Simulation summary

crystal  system  functional  remark  ¹⁷O C_Q [MHz]
amorphous InGaZnO<sub>4</sub> quenched at 3 K/ps  O atom (bonded to 2 In and 2 Zn at 1.93 to 2.34 Å), melt-quench model no. 1, without defects  r2SCAN with semicore states  such values missed their lab check; a learned potential made the glass  2.21